Relaxed structures from a DFT study of interstitial Si near the interface of SiO2 on Si(001) (model 3)

They can include metastable forms and reference structures, such as a clean host or a free molecule. Learned potentials proposed many of the starting structures, and made any amorphous part.

A periodic cell (H6O69Si134, charge +1, net moment 1 μB), relaxed in r2SCAN:
209
Lattice="10.8886 0 0 0 10.8886 0 0.5359 0.1607 30.0152" pbc="T T T"
O 2.841 8.229 0.127
O 8.327 2.738 0.238
Si 1.31 1.28 0.627
Si 4.431 4.078 0.582
Si 1.7 7.126 0.566
Si 3.964 9.348 0.587
Si 7.279 1.571 0.747
Si 7.472 7.394 0.738
Si 9.181 9.087 0.713
Si 9.425 3.805 0.853
Si 2.86 5.423 1.796
Si 2.856 0.073 1.929
Si 5.606 8.242 1.909
Si 5.688 2.767 2.037
Si 8.316 5.55 1.975
Si 0.126 8.22 1.952
Si 0.08 2.62 2.12
Si 8.349 10.858 2.059
Si 4.239 6.799 3.207
Si 4.237 1.413 3.304
Si 1.507 4.118 3.26
Si 1.476 9.614 3.299
Si 6.97 4.195 3.368
Si 9.731 6.826 3.353
Si 6.868 9.606 3.365
Si 9.654 1.304 3.473
Si 2.879 8.202 4.591
Si 5.56 0.083 4.731
Si 2.872 2.792 4.657
Si 8.311 2.786 4.719
Si 0.192 5.472 4.695
Si 5.567 5.525 4.692
Si 8.305 8.221 4.663
Si 0.169 10.896 4.783
Si 1.51 1.444 6.047
Si 9.694 4.138 6.048
Si 4.215 4.163 6.033
Si 1.538 6.877 6.012
Si 6.942 6.885 6.035
Si 4.194 9.571 6.016
Si 6.929 1.453 6.065
Si 9.647 9.564 6.071
Si 2.857 0.066 7.388
Si 8.305 0.087 7.417
Si 0.151 2.796 7.43
Si 5.579 2.824 7.411
Si 2.88 5.537 7.412
Si 8.318 5.516 7.382
Si 0.161 8.22 7.392
Si 5.581 8.253 7.399
Si 4.196 1.462 8.721
Si 9.682 6.877 8.731
Si 9.656 1.456 8.788
Si 1.508 4.182 8.759
Si 6.956 4.181 8.755
Si 4.236 6.904 8.78
Si 1.489 9.616 8.751
Si 6.922 9.633 8.757
Si 5.549 0.139 10.089
Si 11.037 0.098 10.13
Si 2.87 2.821 10.116
Si 5.616 5.54 10.131
Si 11.039 5.543 10.114
Si 2.867 8.29 10.13
Si 8.32 8.253 10.066
Si 8.296 2.837 10.157
Si 9.639 9.623 11.434
Si 1.507 1.48 11.482
Si 6.848 1.508 11.475
Si 4.24 4.178 11.471
Si 9.689 4.211 11.492
Si 1.507 6.91 11.465
Si 6.995 6.914 11.459
Si 4.201 9.711 11.473
Si 8.207 0.088 12.725
Si 5.628 8.343 12.722
Si 11.053 2.847 12.843
Si 2.904 5.557 12.807
Si 11.008 8.272 12.794
Si 2.864 0.18 12.906
Si 5.528 2.857 12.941
Si 8.354 5.579 12.876
Si 9.528 1.477 14.007
Si 4.298 7.006 14.045
Si 1.445 9.65 14.135
Si 1.581 4.197 14.197
Si 6.956 4.248 14.226
Si 9.721 6.957 14.246
Si 6.922 9.65 14.172
Si 4.162 1.527 14.4
Si 10.849 0.12 15.351
Si 2.903 8.312 15.378
Si 8.305 2.818 15.527
Si 11.147 5.578 15.541
Si 5.748 5.841 15.466
Si 5.588 0.083 15.604
Si 8.34 8.362 15.553
Si 2.981 3.114 15.809
O 0.808 1.349 16.037
Si 9.881 4.042 16.773
Si 4.264 4.766 16.817
Si 1.907 6.772 16.795
Si 7.162 1.253 16.921
Si 4.18 9.564 16.857
Si 9.423 9.973 16.872
Si 7.092 7.033 17.005
Si 0.621 2.351 17.311
O 2.163 2.9 17.278
O 8.301 0.166 17.411
O 3.09 5.788 17.363
H 3.288 10.433 17.683
O 1.372 7.667 18.05
O 5.197 4.259 18.052
Si 8.751 5.675 18.113
O 6.451 1.93 18.228
O 10.164 9.345 18.19
Si 5.572 8.379 18.345
O 11.077 1.389 18.538
O 9.902 6.757 18.549
Si 10.866 8.005 18.787
Si 5.807 3.168 19.064
O 6.003 9.694 19.258
O 4.956 7.311 19.426
O 4.602 2.728 20.019
O 6.94 3.798 20.015
Si 10.809 1.248 20.126
Si 8.307 4.674 20.137
O 11.166 8.227 20.354
O 9.221 1.106 20.451
H 9.421 3.796 20.512
O 0.657 10.822 20.729
O 0.523 2.584 20.759
Si 5.648 10.164 20.787
O 4.477 0.369 20.994
Si 4.739 7.367 21.038
O 8.184 5.823 21.295
O 3.189 7.025 21.332
Si 4.33 1.935 21.395
O 1.744 4.76 21.39
Si 10.944 9.458 21.375
O 6.992 10.807 21.381
Si 8.549 0.18 21.612
O 5.139 8.843 21.568
O 9.35 9.66 21.617
O 5.681 6.32 21.81
O 2.862 2.329 21.911
Si 1.502 3.213 21.859
Si 2.428 5.941 22.253
O 5.4 2.31 22.548
Si 7.08 5.881 22.472
O 0.769 9.145 22.783
O 8.736 0.922 23.03
O 6.951 4.395 23.081
O 3.548 5.185 23.137
O 0.729 3.14 23.273
O 1.396 6.654 23.265
O 7.521 6.923 23.629
Si 6.098 3.185 23.71
Si 0.66 7.955 23.874
H 1.193 3.405 24.071
O 10.01 7.583 24.144
Si 8.14 1.045 24.519
O 7.064 2.243 24.591
O 5.015 3.815 24.734
Si 3.88 4.954 24.68
Si 8.629 7.102 24.795
O 7.396 10.542 24.913
O 4.312 6.362 25.341
O 1.325 8.434 25.258
O 2.531 4.354 25.351
O 9.383 1.378 25.501
O 8.819 5.657 25.517
O 5.579 8.695 25.743
H 2.843 10.415 25.721
O 8.128 8.205 25.883
Si 7.027 9.396 25.991
O 0.8 2.633 26.225
Si 4.661 7.529 26.407
Si 2.175 9.271 26.351
Si 10.193 2.147 26.656
Si 2.064 3.537 26.658
O 3.303 8.239 26.944
Si 9.068 5.094 27.008
O 9.39 3.502 27.061
O 3.269 2.609 27.187
O 5.466 4.129 27.409
O 7.011 10.121 27.449
O 1.183 9.846 27.511
O 10.326 5.949 27.606
O 5.49 6.799 27.605
O 5.48 1.425 27.686
O 1.745 4.63 27.795
O 10.398 1.071 27.856
Si 4.683 2.806 27.935
O 7.742 5.364 27.888
Si 6.152 5.418 28.128
Si 6.217 0.207 28.461
Si 11.108 10.661 28.524
Si 0.653 5.512 28.579
O 9.995 9.652 29.148
O 1.426 6.763 29.25
H 7.73 7.326 29.319
O 5.121 10.207 29.263
O 7.259 0.906 29.476
O 4.449 3.101 29.524
H 2.343 2.375 29.626
O 10.893 4.55 29.686
O 5.871 5.307 29.731
O 1.04 0.262 29.834

A periodic cell (H6O69Si134), relaxed in r2SCAN:
209
Lattice="10.8886 0 0 0 10.8886 0 0.5359 0.1607 30.0152" pbc="T T T"
O 2.808 8.207 0.121
O 8.282 2.719 0.249
Si 4.394 4.043 0.606
Si 1.671 7.102 0.58
Si 3.93 9.327 0.586
Si 1.268 1.279 0.674
Si 7.431 7.372 0.74
Si 9.135 9.075 0.71
Si 7.236 1.557 0.783
Si 9.372 3.784 0.886
Si 2.815 5.391 1.796
Si 2.815 0.042 1.93
Si 0.076 8.187 1.937
Si 5.557 8.211 1.904
Si 8.256 5.524 1.982
Si 10.906 2.599 2.148
Si 5.638 2.733 2.057
Si 8.298 10.826 2.064
Si 4.191 6.761 3.214
Si 4.186 1.371 3.317
Si 1.459 4.087 3.269
Si 1.425 9.574 3.299
Si 6.917 4.164 3.386
Si 9.68 6.792 3.35
Si 6.816 9.565 3.367
Si 9.601 1.259 3.492
Si 2.814 8.152 4.58
Si 5.498 0.028 4.727
Si 2.809 2.743 4.652
Si 8.247 2.736 4.716
Si 0.128 5.428 4.689
Si 5.5 5.475 4.696
Si 8.244 8.171 4.652
Si 0.112 10.844 4.779
Si 1.452 1.389 6.046
Si 4.146 4.103 6.035
Si 9.632 4.083 6.045
Si 1.472 6.823 6.009
Si 6.883 6.831 6.032
Si 4.13 9.513 6.012
Si 6.864 1.395 6.062
Si 9.584 9.506 6.065
Si 5.499 2.748 7.395
Si 10.968 2.73 7.413
Si 8.244 5.448 7.369
Si 2.8 5.47 7.396
Si 5.51 8.187 7.384
Si 10.967 8.152 7.377
Si 2.787 10.89 7.375
Si 8.232 10.906 7.398
Si 4.128 1.381 8.722
Si 6.874 4.101 8.735
Si 9.6 6.806 8.726
Si 1.417 9.54 8.73
Si 6.852 9.56 8.748
Si 9.583 1.38 8.766
Si 1.43 4.11 8.752
Si 4.162 6.829 8.76
Si 2.788 2.742 10.094
Si 8.204 2.746 10.118
Si 5.524 5.452 10.099
Si 10.95 5.466 10.094
Si 2.786 8.205 10.098
Si 8.222 8.165 10.059
Si 5.471 10.933 10.081
Si 10.951 10.894 10.092
Si 1.423 1.379 11.439
Si 9.575 4.131 11.448
Si 1.432 6.826 11.442
Si 6.88 6.814 11.448
Si 9.566 9.526 11.41
Si 6.78 1.409 11.461
Si 4.154 4.1 11.457
Si 4.125 9.596 11.462
Si 10.94 2.751 12.745
Si 5.498 8.196 12.743
Si 8.131 10.861 12.702
Si 2.813 5.476 12.794
Si 8.231 5.474 12.848
Si 10.929 8.173 12.767
Si 2.773 0.068 12.855
Si 5.449 2.768 12.9
Si 9.459 1.392 13.947
Si 1.435 4.092 14.098
Si 4.165 6.888 14.139
Si 1.369 9.547 14.112
Si 6.846 9.501 14.132
Si 6.84 4.152 14.232
Si 9.62 6.842 14.194
Si 4.075 1.421 14.319
Si 10.754 10.907 15.27
Si 8.219 2.697 15.464
Si 11.004 5.436 15.476
Si 2.736 8.214 15.47
Si 8.261 8.207 15.537
Si 5.491 10.841 15.497
Si 2.853 3.024 15.642
Si 5.634 5.699 15.562
O 0.698 1.109 16.164
Si 9.794 3.889 16.744
Si 7.076 1.086 16.788
Si 4.035 4.621 16.803
Si 1.663 6.622 16.818
Si 4.127 9.481 16.837
Si 9.355 9.858 16.767
Si 7.066 6.885 17.021
O 2.077 2.828 17.132
Si 0.568 2.245 17.309
O 8.237 10.935 17.323
O 2.887 5.671 17.351
H 3.316 10.368 17.727
O 6.263 1.696 18.069
O 4.622 3.83 18.101
Si 8.308 5.114 18.141
O 0.919 7.242 18.134
O 10.259 9.406 18.056
Si 5.584 8.322 18.273
O 7.181 4.054 18.633
O 0.337 1.478 18.71
Si 5.904 3.118 18.757
Si 10.851 8.225 18.98
O 6.128 9.634 19.133
O 4.882 7.352 19.396
O 9.583 7.454 19.605
Si 9.33 5.904 20.059
O 0.809 8.797 20.234
Si 10.904 1.516 20.282
O 5.616 2.904 20.315
H 10.621 5.285 20.385
O 9.312 1.307 20.526
Si 5.807 10.205 20.626
O 4.694 0.489 20.743
O 0.502 2.927 20.86
Si 4.831 7.457 21.015
O 0.812 0.356 21.1
O 3.135 2.57 21.115
O 7.157 10.809 21.244
Si 4.644 2.031 21.253
O 1.896 4.937 21.43
O 8.407 5.844 21.389
Si 11.204 9.744 21.449
O 3.309 7.198 21.478
O 5.275 8.941 21.487
O 9.576 9.784 21.52
Si 8.676 0.244 21.581
Si 1.832 3.334 21.681
O 5.84 6.379 21.651
Si 7.158 5.841 22.398
Si 2.557 6.078 22.35
O 5.23 2.216 22.752
O 6.904 4.325 22.894
O 0.865 9.236 22.872
O 8.77 0.889 23.054
O 1.742 2.883 23.23
O 3.679 5.301 23.202
O 1.452 6.733 23.325
O 7.508 6.828 23.643
Si 6.094 3.193 23.715
H 1.015 3.135 23.8
Si 0.664 8.013 23.918
O 9.995 7.621 24.075
Si 8.156 1.057 24.53
O 7.129 2.296 24.567
O 5.126 3.914 24.786
Si 3.963 5.023 24.751
Si 8.635 7.106 24.772
O 7.385 10.579 24.94
O 2.618 4.475 25.443
O 4.388 6.438 25.389
O 1.244 8.442 25.352
O 9.409 1.389 25.499
O 8.884 5.681 25.517
H 2.8 10.412 25.732
O 8.123 8.224 25.843
O 5.577 8.752 25.827
Si 7.04 9.426 26.022
O 0.789 2.691 26.121
Si 2.147 9.284 26.406
Si 4.67 7.578 26.488
Si 10.217 2.176 26.647
Si 2.062 3.561 26.636
Si 9.057 5.107 27.018
O 3.287 8.263 26.986
O 9.393 3.516 27.054
O 3.232 2.591 27.178
O 5.396 4.142 27.433
O 7.047 10.149 27.478
O 1.181 9.867 27.574
O 5.449 1.418 27.688
O 10.287 5.96 27.659
O 5.467 6.824 27.692
O 10.45 1.116 27.849
O 1.668 4.572 27.822
O 7.693 5.354 27.839
Si 4.638 2.794 27.947
Si 6.115 5.411 28.159
Si 6.191 0.206 28.478
Si 0.615 5.487 28.617
Si 11.083 10.683 28.561
O 9.939 9.686 29.143
O 5.095 10.178 29.248
O 1.416 6.735 29.251
H 7.692 7.293 29.321
O 7.208 0.913 29.501
O 4.407 3.075 29.533
H 2.292 2.366 29.659
O 10.849 4.542 29.728
O 5.869 5.256 29.759
O 0.978 0.265 29.89

A periodic cell (H6O69Si134), relaxed in r2SCAN:
209
Lattice="10.8886 0 0 0 10.8886 0 0.5359 0.1607 30.0152" pbc="T T T"
O 2.796 8.192 0.145
O 8.291 2.708 0.262
Si 4.377 4.044 0.631
Si 1.662 7.087 0.613
Si 3.906 9.319 0.62
Si 1.255 1.278 0.708
Si 7.426 7.363 0.733
Si 9.125 9.077 0.702
Si 7.223 1.57 0.804
Si 9.401 3.759 0.89
Si 2.805 5.381 1.832
Si 0.061 8.184 1.948
Si 5.552 8.194 1.912
Si 2.795 0.026 1.963
Si 8.271 5.513 1.966
Si 5.63 2.737 2.081
Si 8.279 10.816 2.069
Si 10.897 2.579 2.194
Si 4.192 6.746 3.236
Si 4.181 1.357 3.335
Si 1.455 4.068 3.302
Si 1.412 9.554 3.325
Si 6.93 4.158 3.392
Si 9.674 6.778 3.359
Si 6.81 9.544 3.38
Si 9.585 1.231 3.514
Si 2.807 8.13 4.6
Si 2.806 2.72 4.678
Si 8.238 2.715 4.732
Si 0.117 5.41 4.708
Si 5.506 5.456 4.71
Si 8.236 8.148 4.668
Si 5.491 10.893 4.743
Si 0.099 10.819 4.802
Si 1.469 6.797 6.029
Si 4.124 9.488 6.032
Si 1.446 1.36 6.067
Si 6.859 1.37 6.079
Si 4.152 4.078 6.051
Si 9.625 4.054 6.063
Si 6.881 6.805 6.056
Si 9.579 9.476 6.085
Si 5.495 2.718 7.415
Si 10.96 2.698 7.432
Si 2.799 5.439 7.412
Si 8.236 5.413 7.392
Si 10.963 8.123 7.396
Si 5.503 8.156 7.405
Si 2.78 10.858 7.397
Si 8.226 10.876 7.415
Si 4.127 1.345 8.739
Si 9.601 6.769 8.739
Si 9.579 1.342 8.789
Si 1.429 4.073 8.763
Si 6.867 4.064 8.764
Si 4.157 6.793 8.783
Si 1.413 9.504 8.756
Si 6.85 9.525 8.765
Si 2.784 2.702 10.106
Si 8.197 2.701 10.143
Si 5.513 5.412 10.13
Si 10.952 5.429 10.105
Si 8.218 8.12 10.071
Si 2.78 8.164 10.125
Si 5.47 10.893 10.098
Si 10.943 10.852 10.12
Si 9.56 9.465 11.431
Si 1.428 1.337 11.454
Si 6.777 1.353 11.491
Si 4.139 4.051 11.483
Si 9.572 4.098 11.453
Si 1.432 6.775 11.469
Si 6.88 6.776 11.47
Si 4.131 9.552 11.48
Si 10.944 2.725 12.74
Si 8.121 10.783 12.728
Si 2.81 5.429 12.835
Si 10.917 8.107 12.794
Si 5.502 8.156 12.773
Si 5.432 2.712 12.92
Si 8.228 5.429 12.865
Si 2.778 10.908 12.868
Si 9.47 1.344 13.906
Si 1.41 4.054 14.135
Si 1.381 9.482 14.108
Si 6.826 4.105 14.234
Si 4.187 6.835 14.173
Si 9.606 6.781 14.239
Si 6.84 9.438 14.197
Si 4.069 1.36 14.351
Si 10.754 10.851 15.217
Si 8.192 2.605 15.403
Si 10.96 5.365 15.548
Si 2.737 8.148 15.486
Si 5.659 5.643 15.611
Si 8.234 8.106 15.615
Si 5.474 10.784 15.559
Si 2.832 2.963 15.655
O 0.708 0.985 16.182
Si 9.733 3.735 16.729
Si 9.364 9.81 16.716
Si 7.094 1.04 16.805
Si 4.035 4.553 16.805
Si 1.667 6.558 16.842
Si 4.129 9.386 16.885
O 2.041 2.763 17.134
Si 7.099 6.757 17.157
Si 0.544 2.144 17.297
O 8.271 10.893 17.313
O 2.894 5.606 17.364
H 3.319 10.256 17.795
O 10.392 9.434 17.934
O 6.391 1.71 18.117
O 4.638 3.759 18.091
Si 8.321 4.863 18.25
O 0.991 7.231 18.167
Si 5.603 8.251 18.343
O 11.193 1.418 18.716
Si 5.841 3.037 18.893
Si 10.937 8.294 18.924
O 7.086 4.068 18.953
O 6.171 9.604 19.126
O 9.348 5.079 19.503
O 4.883 7.365 19.527
O 9.62 7.599 19.54
O 0.892 8.898 20.168
Si 10.932 1.581 20.291
Si 9.483 6.32 20.521
O 4.785 0.646 20.56
O 9.347 1.41 20.611
Si 5.828 10.297 20.562
O 0.595 3.011 20.746
Si 4.803 2.262 20.834
O 3.279 2.818 20.82
O 0.847 0.439 21.132
Si 4.728 7.622 21.123
O 7.195 10.852 21.199
O 1.899 5.068 21.336
H 10.623 6.161 21.411
O 8.137 6.505 21.37
O 9.626 9.809 21.4
Si 11.257 9.806 21.4
Si 1.956 3.451 21.499
O 5.175 9.134 21.482
Si 8.716 0.252 21.565
O 3.191 7.388 21.552
O 5.641 6.59 21.952
O 5.479 2.575 22.282
Si 2.481 6.18 22.345
Si 7.077 6.158 22.516
O 0.873 9.271 22.829
O 7.093 4.578 22.858
O 1.975 2.907 23.023
O 8.83 0.737 23.095
O 3.587 5.379 23.178
O 1.352 6.755 23.345
Si 6.212 3.367 23.485
H 1.24 3.053 23.621
O 7.434 7.021 23.837
Si 0.631 8.088 23.907
O 9.949 7.764 24.089
O 7.151 2.35 24.308
Si 8.117 1.077 24.492
O 5.188 3.974 24.578
Si 3.972 5.026 24.684
Si 8.643 7.251 24.882
O 7.269 10.674 24.986
O 1.235 8.528 25.327
O 2.687 4.364 25.384
O 4.37 6.421 25.389
O 9.312 1.454 25.514
O 8.944 5.817 25.587
O 5.585 8.739 25.837
H 2.812 10.47 25.758
O 8.176 8.375 25.96
O 0.754 2.688 26.061
Si 7.001 9.497 26.067
Si 2.142 9.335 26.402
Si 4.644 7.578 26.476
Si 10.183 2.213 26.631
Si 2.016 3.564 26.594
O 3.265 8.283 26.956
O 9.409 3.58 27.053
Si 9.022 5.159 27.062
O 3.116 2.591 27.264
O 5.272 4.154 27.412
O 6.98 10.198 27.524
O 1.172 9.9 27.575
O 5.369 1.437 27.704
O 1.565 4.673 27.665
O 5.402 6.83 27.706
O 10.428 1.143 27.828
O 7.597 5.323 27.787
O 10.165 6.009 27.847
Si 4.55 2.804 27.976
Si 6.033 5.403 28.145
Si 6.123 0.248 28.517
Si 0.584 5.483 28.642
Si 11.064 10.717 28.555
O 9.928 9.712 29.141
O 1.419 6.7 29.288
H 7.674 7.272 29.318
O 5.043 10.209 29.291
O 7.146 0.969 29.521
O 4.377 3.078 29.567
H 2.292 2.39 29.727
O 10.945 4.437 29.737
O 5.833 5.245 29.75
O 0.955 0.302 29.884

A periodic cell (H6O69Si134), relaxed in r2SCAN:
209
Lattice="10.8886 0 0 0 10.8886 0 0.5359 0.1607 30.0152" pbc="T T T"
O 2.803 8.177 0.138
O 8.309 2.695 0.241
Si 4.385 4.039 0.63
Si 1.667 7.076 0.606
Si 3.92 9.299 0.61
Si 1.264 1.256 0.712
Si 7.429 7.344 0.718
Si 9.125 9.06 0.694
Si 7.237 1.56 0.784
Si 9.43 3.736 0.867
Si 2.805 5.368 1.823
Si 8.29 5.495 1.938
Si 0.065 8.175 1.937
Si 5.556 8.172 1.904
Si 2.811 0.01 1.953
Si 5.647 2.73 2.067
Si 8.28 10.803 2.055
Si 10.904 2.559 2.193
Si 4.189 6.731 3.226
Si 4.19 1.352 3.318
Si 1.455 4.058 3.292
Si 9.675 6.767 3.341
Si 1.415 9.544 3.312
Si 6.944 4.149 3.375
Si 6.808 9.535 3.364
Si 9.582 1.214 3.506
Si 2.802 8.116 4.588
Si 8.233 8.137 4.647
Si 2.806 2.708 4.661
Si 8.236 2.701 4.72
Si 0.113 5.4 4.692
Si 5.507 5.441 4.691
Si 5.489 10.884 4.727
Si 0.096 10.803 4.791
Si 1.439 1.353 6.047
Si 9.62 4.046 6.045
Si 4.147 4.068 6.035
Si 1.458 6.786 6.016
Si 6.873 6.8 6.032
Si 4.116 9.481 6.012
Si 6.851 1.359 6.065
Si 9.569 9.46 6.072
Si 5.482 2.705 7.4
Si 10.952 2.689 7.412
Si 2.788 5.426 7.396
Si 8.225 5.406 7.364
Si 5.492 8.149 7.381
Si 10.947 8.105 7.386
Si 2.767 10.849 7.374
Si 8.214 10.863 7.4
Si 4.105 1.336 8.722
Si 1.413 4.062 8.75
Si 6.856 4.063 8.733
Si 9.578 6.75 8.728
Si 1.395 9.498 8.729
Si 6.829 9.516 8.749
Si 9.566 1.337 8.764
Si 4.143 6.79 8.757
Si 2.761 2.687 10.094
Si 8.181 2.702 10.11
Si 5.5 5.407 10.096
Si 10.923 5.404 10.096
Si 8.193 8.107 10.053
Si 2.76 8.16 10.093
Si 10.927 10.848 10.094
Si 5.441 10.883 10.081
Si 1.399 1.325 11.448
Si 6.751 1.368 11.445
Si 4.125 4.051 11.444
Si 1.402 6.775 11.426
Si 9.537 9.467 11.395
Si 9.55 4.064 11.458
Si 6.849 6.767 11.454
Si 4.09 9.548 11.464
Si 5.453 8.145 12.748
Si 8.09 10.799 12.667
Si 10.904 2.674 12.766
Si 2.776 5.422 12.775
Si 8.201 5.417 12.845
Si 10.898 8.113 12.753
Si 5.41 2.713 12.886
Si 2.738 10.897 12.872
Si 9.432 1.264 13.946
Si 1.4 4.05 14.089
Si 4.108 6.828 14.131
Si 1.333 9.466 14.119
Si 6.798 9.476 14.114
Si 6.8 4.091 14.214
Si 9.589 6.791 14.183
Si 4.045 1.375 14.324
Si 10.73 10.796 15.32
Si 8.172 2.591 15.4
Si 10.974 5.391 15.477
Si 5.584 5.648 15.534
Si 2.68 8.131 15.49
Si 8.227 8.191 15.484
Si 5.454 10.798 15.519
Si 2.813 2.982 15.63
O 0.711 1.06 16.093
Si 9.751 3.777 16.637
Si 7.068 1.025 16.804
Si 3.994 4.572 16.792
Si 4.054 9.44 16.832
Si 9.322 9.749 16.838
Si 1.608 6.557 16.885
Si 6.995 6.894 16.943
O 2.031 2.786 17.122
Si 0.533 2.172 17.258
O 8.216 10.864 17.349
O 2.856 5.614 17.374
H 3.228 10.343 17.691
Si 8.285 5.08 17.914
O 6.33 1.705 18.094
O 4.586 3.748 18.067
O 0.897 7.156 18.231
O 10.043 9.133 18.177
Si 5.546 8.342 18.272
O 7.129 4.155 18.548
O 11.151 1.353 18.627
Si 5.917 3.138 18.723
O 6.027 9.713 19.089
O 9.174 5.601 19.161
Si 10.816 8.071 19.158
O 4.947 7.363 19.443
H 7.813 7.704 19.723
Si 9.013 6.909 20.115
Si 10.942 1.558 20.212
O 0.867 8.835 20.247
O 5.667 2.987 20.292
O 9.366 1.41 20.571
O 0.627 3.005 20.585
Si 5.814 10.293 20.6
O 4.734 0.599 20.811
O 0.855 0.429 21.075
Si 4.927 7.519 21.059
O 7.214 10.866 21.131
O 3.201 2.711 21.184
Si 4.707 2.16 21.279
O 1.869 5.072 21.355
O 9.619 9.829 21.44
Si 11.257 9.816 21.434
Si 8.712 0.292 21.549
O 3.41 7.259 21.539
O 5.332 9.027 21.488
Si 1.824 3.459 21.573
O 8.672 6.328 21.605
O 5.985 6.489 21.708
Si 2.575 6.142 22.334
Si 7.329 6.032 22.477
O 5.352 2.412 22.744
O 7.18 4.449 22.816
O 0.877 9.328 22.878
O 8.774 0.839 23.059
O 1.529 3.006 23.097
O 3.65 5.277 23.164
O 1.476 6.816 23.306
H 0.762 3.32 23.577
Si 6.288 3.374 23.656
O 7.504 6.923 23.823
Si 0.7 8.095 23.92
O 10.031 7.718 24.119
Si 8.169 1.087 24.528
O 7.25 2.409 24.522
O 5.379 4.192 24.71
Si 4.025 5.063 24.707
Si 8.7 7.209 24.877
O 7.327 10.661 24.969
O 1.311 8.516 25.342
O 2.791 4.293 25.385
O 4.238 6.522 25.354
O 9.421 1.369 25.51
O 8.991 5.782 25.598
O 5.62 8.736 25.805
H 2.804 10.521 25.766
O 8.203 8.347 25.927
Si 7.04 9.481 26.044
O 0.78 2.69 26.08
Si 2.172 9.37 26.418
Si 4.647 7.614 26.465
Si 10.223 2.187 26.642
Si 2.054 3.551 26.592
O 9.404 3.534 27.041
O 3.323 8.373 27.008
Si 9.028 5.115 27.069
O 3.108 2.56 27.31
O 5.258 4.125 27.43
O 7.006 10.181 27.503
O 1.597 4.704 27.619
O 5.414 6.8 27.646
O 1.177 9.905 27.581
O 5.371 1.409 27.705
O 7.593 5.283 27.775
O 10.454 1.15 27.866
O 10.156 5.962 27.879
Si 4.552 2.771 27.998
Si 6.029 5.381 28.128
Si 6.145 0.223 28.504
Si 0.607 5.458 28.633
Si 11.073 10.707 28.572
O 9.928 9.698 29.135
O 1.419 6.687 29.284
H 7.669 7.262 29.303
O 5.077 10.175 29.284
O 7.167 0.953 29.501
O 4.393 3.045 29.59
H 2.287 2.359 29.717
O 11.003 4.382 29.721
O 5.817 5.251 29.735
O 0.958 0.265 29.914
